First-principles data

The (010) surface of Sm11Rh4Hg9 in Cmmm was studied in r²SCAN, where its E_vac − E_F equals 3.62 eV.